| formula | symmetry | functional | remark | result | experimental value |
|---|---|---|---|---|---|
| Ca₄TbO(BO₃)₃ | Cm, monoclinic | r2SCAN | signs depend on the cell's orientation | piezoelectric strain coefficient (d11) 1.7 pC/N; piezoelectric strain coefficient (d12) 3.3 pC/N; piezoelectric strain coefficient (d13) -3.5 pC/N; piezoelectric strain coefficient (d15) 5.5 pC/N; piezoelectric strain coefficient (d24) 8.2 pC/N; piezoelectric strain coefficient (d26) 11.2 pC/N | - |
| Sr₂ZnSbP | Cmc2₁, orthorhombic | r²SCAN+rVV10 and r²SCAN | signs depend on the cell's orientation | piezoelectric strain coefficient (d15) -0.7 pC/N; piezoelectric strain coefficient (d24) -6.5 pC/N; piezoelectric strain coefficient (d31) 1.8 pC/N; piezoelectric strain coefficient (d32) -3.8 pC/N; piezoelectric strain coefficient (d33) 0.8 pC/N | - |
| GeV₃O₉ | Cc, monoclinic | r²SCAN+U and HSE06 | signs depend on the cell's orientation | piezoelectric strain coefficient (d31) -0.5 pC/N; piezoelectric strain coefficient (d32) -0.5 pC/N; piezoelectric strain coefficient (d33) 1.0 pC/N; piezoelectric strain coefficient (d35) 0.7 pC/N | - |
| AuGeP | C2, monoclinic | r2SCAN | signs depend on the cell's orientation | piezoelectric strain coefficient (d14) -0.5 pC/N; piezoelectric strain coefficient (d16) 3.5 pC/N; piezoelectric strain coefficient (d21) 0.1 pC/N; piezoelectric strain coefficient (d22) -0.8 pC/N; piezoelectric strain coefficient (d23) 0.9 pC/N; piezoelectric strain coefficient (d25) -1.0 pC/N | - |
| SiAs₄Se₈ | F4̄3m, cubic | r²SCAN+rVV10 and r²SCAN | signs depend on the cell's orientation | piezoelectric strain coefficient (d14) -26.1 pC/N | - |
| HgBeS2 | Pmn21 | r2SCAN | signs depend on the cell's orientation | piezoelectric strain coefficient (d15) 1.9 pC/N; piezoelectric strain coefficient (d24) -11.4 pC/N; piezoelectric strain coefficient (d31) 3.1 pC/N; piezoelectric strain coefficient (d32) -0.1 pC/N; piezoelectric strain coefficient (d33) -0.9 pC/N | - |
| ordered ZnGeAs₁.₅P₀.₅ | C2, monoclinic | r2SCAN | signs depend on the cell's orientation | piezoelectric strain coefficient (d14) -1.9 pC/N; piezoelectric strain coefficient (d16) 1.8 pC/N; piezoelectric strain coefficient (d21) 0.7 pC/N; piezoelectric strain coefficient (d22) 0.0 pC/N; piezoelectric strain coefficient (d23) -0.2 pC/N; piezoelectric strain coefficient (d25) -1.4 pC/N | - |
| AgIn₃P₂Te₂ | P4̄m2, tetragonal | r²SCAN+rVV10 and r²SCAN | signs depend on the cell's orientation | piezoelectric strain coefficient (d15) 1.3 pC/N; piezoelectric strain coefficient (d31) 1.4 pC/N | - |
| ZnIn₂Te₂S₂ | P1, triclinic | r²SCAN+rVV10 and r²SCAN | signs depend on the cell's orientation | piezoelectric strain coefficient (d31) -2.3 pC/N; piezoelectric strain coefficient (d32) 1.6 pC/N; piezoelectric strain coefficient (d33) 0.5 pC/N; piezoelectric strain coefficient (d34) -1.0 pC/N; piezoelectric strain coefficient (d35) 3.0 pC/N; piezoelectric strain coefficient (d36) 7.8 pC/N | - |
| CuAuAl₂O₄ | P6̄m2, hexagonal | r2SCAN | signs depend on the cell's orientation | piezoelectric strain coefficient (d22) -0.2 pC/N | - |
| BaLuCuFeO₅ | P4mm, tetragonal | r²SCAN+U and HSE06 | signs depend on the cell's orientation | piezoelectric strain coefficient (d15) 9.0 pC/N; piezoelectric strain coefficient (d31) -4.1 pC/N; piezoelectric strain coefficient (d33) 28.3 pC/N | - |
| melilite-type Nd₂Be₂SiO₇ | - | r2SCAN | signs depend on the cell's orientation | piezoelectric strain coefficient (d14) 4.8 pC/N; piezoelectric strain coefficient (d36) 4.0 pC/N | - |
| Aurivillius-phase SrBi₂Ta₂O₉ | Cmc2₁, orthorhombic | r2SCAN | signs depend on the cell's orientation | piezoelectric strain coefficient (d15) -1.0 pC/N; piezoelectric strain coefficient (d24) 48.1 pC/N; piezoelectric strain coefficient (d31) 5.3 pC/N; piezoelectric strain coefficient (d32) 4.1 pC/N; piezoelectric strain coefficient (d33) 17.7 pC/N | - |
| Cu₂HgI₄ | P4̄2m, tetragonal | r²SCAN+rVV10 and r²SCAN | signs depend on the cell's orientation | piezoelectric strain coefficient (d14) -25.3 pC/N; piezoelectric strain coefficient (d36) -17.7 pC/N | - |
| lapieite (CuNiSbS₃) | - | r2SCAN | signs depend on the cell's orientation | piezoelectric strain coefficient (d14) -8.4 pC/N; piezoelectric strain coefficient (d25) 3.5 pC/N; piezoelectric strain coefficient (d36) -2.2 pC/N | - |
| NbP2S6 | P1 | r²SCAN+rVV10 and HSE06 | signs depend on the cell's orientation | piezoelectric strain coefficient (d31) 0.0 pC/N; piezoelectric strain coefficient (d32) 0.0 pC/N; piezoelectric strain coefficient (d33) 0.4 pC/N; piezoelectric strain coefficient (d34) 0.9 pC/N; piezoelectric strain coefficient (d35) -0.3 pC/N; piezoelectric strain coefficient (d36) -3.1 pC/N | - |
| SrGaGeH | P3m1, trigonal | r2SCAN | signs depend on the cell's orientation | piezoelectric strain coefficient (d15) 4.1 pC/N; piezoelectric strain coefficient (d22) 1.1 pC/N; piezoelectric strain coefficient (d31) -1.8 pC/N; piezoelectric strain coefficient (d33) 1.3 pC/N | - |
| BaGa2O3S | Imm2 | r2SCAN | signs depend on the cell's orientation | piezoelectric strain coefficient (d15) -0.2 pC/N; piezoelectric strain coefficient (d24) -4.7 pC/N; piezoelectric strain coefficient (d31) -3.2 pC/N; piezoelectric strain coefficient (d32) -1.0 pC/N; piezoelectric strain coefficient (d33) 3.3 pC/N | - |
| Ba₂MoO₃F₄ | Cc, monoclinic | r2SCAN | signs depend on the cell's orientation | piezoelectric strain coefficient (d31) -3.3 pC/N; piezoelectric strain coefficient (d32) -4.1 pC/N; piezoelectric strain coefficient (d33) 10.7 pC/N; piezoelectric strain coefficient (d35) -21.2 pC/N | - |
| Ge7Si25 | P1 | r2SCAN | signs depend on the cell's orientation | piezoelectric strain coefficient (d31) 0.0 pC/N; piezoelectric strain coefficient (d32) 0.0 pC/N; piezoelectric strain coefficient (d33) 0.0 pC/N; piezoelectric strain coefficient (d34) 0.0 pC/N; piezoelectric strain coefficient (d35) 0.1 pC/N; piezoelectric strain coefficient (d36) 0.0 pC/N | - |
| InSnO₂F | P4mm, tetragonal | r²SCAN+rVV10 and r²SCAN | signs depend on the cell's orientation | piezoelectric strain coefficient (d15) 50.7 pC/N; piezoelectric strain coefficient (d31) 8.1 pC/N; piezoelectric strain coefficient (d33) -20.8 pC/N | - |
| NH4VO(PO4)·H2O | P21 | r²SCAN+U+rVV10 and HSE06 | signs depend on the cell's orientation | piezoelectric strain coefficient (d14) -0.6 pC/N; piezoelectric strain coefficient (d16) 19.0 pC/N; piezoelectric strain coefficient (d21) 2.3 pC/N; piezoelectric strain coefficient (d22) 1.9 pC/N; piezoelectric strain coefficient (d23) -0.4 pC/N; piezoelectric strain coefficient (d25) -1.3 pC/N | - |
| zinc blende ZnS | - | r2SCAN | signs depend on the cell's orientation | piezoelectric strain coefficient (d14) 2.5 pC/N | piezoelectric coefficient d14 -3.2 pC/N (zincblende) |
| AgBiIn₄S₈ | R3m, rhombohedral | r2SCAN | signs depend on the cell's orientation | piezoelectric strain coefficient (d15) -4.5 pC/N; piezoelectric strain coefficient (d22) 1.5 pC/N; piezoelectric strain coefficient (d31) -0.9 pC/N; piezoelectric strain coefficient (d33) 1.1 pC/N | - |